C8Hf5Nb3 [P4mm, tetragonal]
functional: SevenNet-l3i5 (machine-learned potential)
average volume per atom: 12.1 Å³/atom